Formula & Space group & Method & Result \\
\hline
orthorhombic TmPd2Si & Pnma & r2SCAN & ratio of the second-greatest to the greatest of the three principal plasma energies 0.74; share of sunlight that a flat surface absorbs 47 %; transmittance of daylight through a film 10 nm thick 24 %; plasmonic quality −ε1/ε2 at 633 nm 0.00; reflectance at 633 nm 52 %; contrast of the reflectance between polarisations at 633 nm 9 points \\
rhombohedral In$_{3}$Cu$_{8}$Zr & No. 160 & r2SCAN+rVV10 & ratio of the second-greatest to the greatest of the three principal plasma energies 0.99; share of sunlight that a flat surface absorbs 32 %; transmittance of daylight through a film 200 nm thick 0.00 %; plasmonic quality −ε1/ε2 at 555 nm 0.48; reflectance at 555 nm 65 %; contrast of the reflectance between polarisations at 555 nm 9 points \\
hexagonal AuZr$_{2}$Hf$_{2}$C$_{3}$ & No. 194 & r2SCAN & ratio of the second-greatest to the greatest of the three principal plasma energies 1; share of sunlight that a flat surface absorbs 47 %; transmittance of daylight through a film 10 nm thick 36 %; plasmonic quality −ε1/ε2 at 633 nm 0.16; reflectance at 633 nm 55 %; contrast of the reflectance between polarisations at 633 nm 12 points \\
tetragonal Sn$_{2}$Mg$_{2}$Ba & No. 129 & r2SCAN & ratio of the second-greatest to the greatest of the three principal plasma energies 1; share of sunlight that a flat surface absorbs 52 %; transmittance of daylight through a film 10 nm thick 20 %; plasmonic quality −ε1/ε2 at 633 nm 0.00; reflectance at 633 nm 50 %; contrast of the reflectance between polarisations at 633 nm 7 points \\
cubic Ni$_{16}$Sc$_{6}$Ge$_{7}$ & No. 225 & r2SCAN+rVV10 & ratio of the second-greatest to the greatest of the three principal plasma energies 1; share of sunlight that a flat surface absorbs 41 %; transmittance of daylight through a film 10 nm thick 29 %; plasmonic quality −ε1/ε2 at 633 nm 0.16; reflectance at 633 nm 55 %; contrast of the reflectance between polarisations at 633 nm 0 points \\
rhombohedral NiMoTi$_{3}$ & No. 160 & r2SCAN & ratio of the second-greatest to the greatest of the three principal plasma energies 1; share of sunlight that a flat surface absorbs 36 %; transmittance of daylight through a film 10 nm thick 15 %; plasmonic quality −ε1/ε2 at 633 nm 0.11; reflectance at 633 nm 63 %; contrast of the reflectance between polarisations at 633 nm 1 points \\
Ti3Si4 & Cmcm & r2SCAN & ratio of the second-greatest to the greatest of the three principal plasma energies 0.78; share of sunlight that a flat surface absorbs 44 %; transmittance of daylight through a film 10 nm thick 23 %; plasmonic quality −ε1/ε2 at 633 nm 0.00; reflectance at 633 nm 54 %; contrast of the reflectance between polarisations at 633 nm 5 points \\
tetragonal Ti$_{3}$Si$_{2}$ & No. 127 & r2SCAN & ratio of the second-greatest to the greatest of the three principal plasma energies 0.68; share of sunlight that a flat surface absorbs 47 %; transmittance of daylight through a film 10 nm thick 27 %; plasmonic quality −ε1/ε2 at 633 nm 0.00; reflectance at 633 nm 50 %; contrast of the reflectance between polarisations at 633 nm 1 points \\
Y2Te & I4/mmm & r2SCAN+rVV10 & ratio of the second-greatest to the greatest of the three principal plasma energies 1; share of sunlight that a flat surface absorbs 48 % \\
tetragonal AlFe$_{8}$ & No. 139 & r2SCAN & ratio of the second-greatest to the greatest of the three principal plasma energies 0.88; share of sunlight that a flat surface absorbs 38 %; transmittance of daylight through a film 10 nm thick 24 %; plasmonic quality −ε1/ε2 at 250 nm 0.66; reflectance at 250 nm 52 %; contrast of the reflectance between polarisations at 250 nm 1 points \\
tetragonal RhNb$_{8}$Si$_{2}$Sb$_{4}$ & No. 121 & r2SCAN & ratio of the second-greatest to the greatest of the three principal plasma energies 0.96; share of sunlight that a flat surface absorbs 44 %; transmittance of daylight through a film 10 nm thick 22 %; plasmonic quality −ε1/ε2 at 633 nm 0.00; reflectance at 633 nm 57 %; contrast of the reflectance between polarisations at 633 nm 1 points \\
hexagonal Cu$_{2}$MgLa & No. 194 & r2SCAN & ratio of the second-greatest to the greatest of the three principal plasma energies 1; share of sunlight that a flat surface absorbs 38 %; transmittance of daylight through a film 10 nm thick 34 %; plasmonic quality −ε1/ε2 at 633 nm 0.54; reflectance at 633 nm 65 %; contrast of the reflectance between polarisations at 633 nm 8 points \\
orthorhombic Pt$_{3}$Rh$_{13}$ & No. 38 & r2SCAN & ratio of the second-greatest to the greatest of the three principal plasma energies 0.99; share of sunlight that a flat surface absorbs 16 %; transmittance of daylight through a film 10 nm thick 11 %; plasmonic quality −ε1/ε2 at 532 nm 1.35; reflectance at 532 nm 81 %; contrast of the reflectance between polarisations at 532 nm 0 points \\
orthorhombic AlCu$_{6}$Ge & No. 25 & r2SCAN & ratio of the second-greatest to the greatest of the three principal plasma energies 0.84; share of sunlight that a flat surface absorbs 26 %; transmittance of daylight through a film 10 nm thick 38 %; plasmonic quality −ε1/ε2 at 633 nm 1.07; reflectance at 633 nm 66 %; contrast of the reflectance between polarisations at 633 nm 13 points \\
orthorhombic Mn$_{4}$Zr$_{3}$Ge$_{4}$ & No. 71 & r2SCAN & ratio of the second-greatest to the greatest of the three principal plasma energies 0.85; share of sunlight that a flat surface absorbs 48 %; transmittance of daylight through a film 10 nm thick 26 %; plasmonic quality −ε1/ε2 at 633 nm 0.00; reflectance at 633 nm 49 %; contrast of the reflectance between polarisations at 633 nm 6 points \\
tetragonal AlHf$_{4}$Si & No. 97 & r2SCAN+rVV10 & ratio of the second-greatest to the greatest of the three principal plasma energies 0.76; share of sunlight that a flat surface absorbs 46 %; transmittance of daylight through a film 10 nm thick 28 %; plasmonic quality −ε1/ε2 at 633 nm 0.00; reflectance at 633 nm 47 %; contrast of the reflectance between polarisations at 633 nm 2 points \\
tetragonal ScNdGe & No. 139 & r2SCAN & ratio of the second-greatest to the greatest of the three principal plasma energies 1; share of sunlight that a flat surface absorbs 54 %; transmittance of daylight through a film 10 nm thick 29 %; plasmonic quality −ε1/ε2 at 633 nm 0.00; reflectance at 633 nm 50 %; contrast of the reflectance between polarisations at 633 nm 11 points \\
ε1-Cu$_{3}$Ge & - & r2SCAN & ratio of the second-greatest to the greatest of the three principal plasma energies 0.91; share of sunlight that a flat surface absorbs 32 %; transmittance of daylight through a film 10 nm thick 24 %; plasmonic quality −ε1/ε2 at 633 nm 0.06; reflectance at 633 nm 50 %; contrast of the reflectance between polarisations at 633 nm 16 points \\
Hf5N2 & C2/c & r2SCAN & ratio of the second-greatest to the greatest of the three principal plasma energies 0.94; share of sunlight that a flat surface absorbs 48 %; transmittance of daylight through a film 10 nm thick 31 %; plasmonic quality −ε1/ε2 at 633 nm 0.00; reflectance at 633 nm 47 %; contrast of the reflectance between polarisations at 633 nm 2 points \\
tetragonal InLa$_{4}$Sb$_{2}$ & No. 122 & r2SCAN+rVV10 & ratio of the second-greatest to the greatest of the three principal plasma energies 0.94; share of sunlight that a flat surface absorbs 54 %; transmittance of daylight through a film 10 nm thick 35 %; plasmonic quality −ε1/ε2 at 633 nm 0.00; reflectance at 633 nm 39 %; contrast of the reflectance between polarisations at 633 nm 2 points \\
orthorhombic RuSc$_{3}$C$_{4}$ & No. 71 & r2SCAN & ratio of the second-greatest to the greatest of the three principal plasma energies 0.80; share of sunlight that a flat surface absorbs 53 %; transmittance of daylight through a film 10 nm thick 28 %; plasmonic quality −ε1/ε2 at 633 nm 0.00; reflectance at 633 nm 46 %; contrast of the reflectance between polarisations at 633 nm 16 points \\
orthorhombic SnIr$_{2}$Si & No. 59 & r2SCAN & ratio of the second-greatest to the greatest of the three principal plasma energies 0.93; share of sunlight that a flat surface absorbs 45 %; transmittance of daylight through a film 10 nm thick 30 %; plasmonic quality −ε1/ε2 at 633 nm 0.07; reflectance at 633 nm 53 %; contrast of the reflectance between polarisations at 633 nm 28 points \\
hexagonal Nb$_{3}$TaTe$_{8}$ & No. 187 & r2SCAN & ratio of the second-greatest to the greatest of the three principal plasma energies 1; share of sunlight that a flat surface absorbs 63 %; transmittance of daylight through a film 10 nm thick 32 %; plasmonic quality −ε1/ε2 at 633 nm 0.00; reflectance at 633 nm 38 %; contrast of the reflectance between polarisations at 633 nm 3 points \\
orthorhombic Mn$_{2}$TaB$_{4}$ & No. 71 & r2SCAN & ratio of the second-greatest to the greatest of the three principal plasma energies 0.88; share of sunlight that a flat surface absorbs 44 %; transmittance of daylight through a film 10 nm thick 21 %; plasmonic quality −ε1/ε2 at 633 nm 0.00; reflectance at 633 nm 56 %; contrast of the reflectance between polarisations at 633 nm 5 points \\